low-density a-InGaZnO₄ model with ρ = 5.53 g·cm⁻³, O atom (bonded to 1 In and 2 Ga; 2.75 Å from the defect) at an O vacancy (charge +2; the missing O was bonded to 3 In and 1 Ga; nearest metals Ga at 2.1 Å, In at 2.3 Å, In at 2.6 Å, In at 2.6 Å and Ga at 3.3 Å) by LAK on r2SCAN geometries (remark: such values missed their lab check; a learned potential made the glass; includes a lasting rearrangement of the glass) -> ¹⁷O quadrupolar coupling constant C_Q 5.20 MHz
amorphous SiO₂ with 4.1 Si-CH₃ groups/nm², reaction SiMe3(NMe2) → SiMe3* + NMe2* (opening one of the surface's Si-O bonds; SiMe3(NMe2) = (dimethylamino)trimethylsilane), surface cell area 1.45 nm², p = 10 Pa by transition-state theory on HSE06-D3(BJ)//r2SCAN+rVV10 (remark: r2SCAN+rVV10 missed its lab check on sticking probabilities; a higher saddle may lie on the way; an unconfirmed saddle; may include the release of crowding strain; one patch of a glass that a learned potential made; the product can fall back, so it assumes a further step that takes 1 s; the slab may have a lower form; with estimated vibrations) -> log10 of the net rate per site in s⁻¹ at 150 °C, ignoring competing reactions -26.7, log10 of the net rate per site in s⁻¹ at 250 °C, ignoring competing reactions -24.5, log10 of the net rate per site in s⁻¹ at 350 °C, ignoring competing reactions -23.0, log10 of the net rate per site in s⁻¹ at 450 °C, ignoring competing reactions -21.9